The Zn(Si) defect in Pd₂Si (P-62m) (the lowest of the inequivalent sites) was studied in r²SCAN, where its Zn Bader charge equals 0.45 e, its μ(Zn) equals 0 μ_B, its relaxation volume equals 2.3 Å³ and its minimum Zn-Pd distance equals 2.51 Å. A surface Zn atom (bonded to 3 O, and to Cl of the adsorbate; 0.2 Å below the adsorbate-free surface's top heavy atom) beside the adsorbed product of the step Si2Cl6 → SiCl3* + SiCl3* (SiCl3 = trichlorosilyl) on bare wurtzite ZnO(10-10) (coverage 0.75 per nm²) was studied in r2SCAN on r2SCAN+rVV10 geometries (remark: the product may have lower forms), where its ground-state partial charge on Zn from Bader analysis equals 1.26 e and its Bader atomic charge q(Zn) in the core-hole final state, hole charge counted equals 1.82 e.